Calculations on vacancy-mediated K diffusion in cubic NiSi2 (space group Fm-3m) (Si-site substitutional–vacancy pair, vacancy also on the Si site) with r2SCAN (remark: not checked against measurements; activation energies built on it missed their lab check) yield a 3D migration barrier of 2.44 eV and a highest saddle-point energy for solute jumps, relative to the most stable solute–vacancy pair of 2.44 eV. With RPBE on r2SCAN geometries, we obtain for vacancy-mediated Ca diffusion in cubic Ag (space group Fm-3m) (Ag-site substitutional–vacancy pair, vacancy also on the Ag site) (remark: not checked against measurements) a 3D migration barrier of 0.48 eV, a highest saddle-point energy for solute jumps, relative to the most stable solute–vacancy pair of 0.19 eV and a solute–vacancy binding enthalpy at 0 K (positive when the pair is bound) of 0.15 eV. Calculations on diffusion of the pair of substitutional Mg and a vacancy on Cu sites along the Σ5 (310)[001] symmetric tilt grain boundary in θ-CuAl2 with PBEsol (remark: not checked against measurements; the defect's lowest form includes an antisite, and might come apart; a path might leave an antisite behind; a lower path may exist) yield a ΔE_m ([001]) of 1.59 eV, a ΔE_m ([1-30]) of 2.49 eV, a lowest-direction migration energy relative to bulk of 0.58 eV and a migration barrier in the easiest direction minus the bulk's, plus the segregation energy of 0.09 eV. Calculations on migration of the C interstitial in alpha-Al2O3 (space group R-3c) (path: the lowest for long-range travel, charge +4) with r2SCAN (remark: depends on the cell's size; not checked against measurements) yield an activation barrier for hopping of 3.63 eV.